Simulation summary

Q: What does hybrid DFT (HSE06) give for H_i near the SiO2/Si(001) interface in model 2 (0.1 Å into the Si from interface 1, bonded to 2 Si at charge +1, bonded to 1 Si at charge -1) (remark: one site in one model; its depth differs with its charge)?
A: The net spin moment (charge state +1) is 0.00 μB, the length of the H atom's shortest bond, to Si (charge state +1) is 1.597 Å and the intrinsic atomic orbital (IAO) charge of the H atom (charge state +1) is -0.16 e.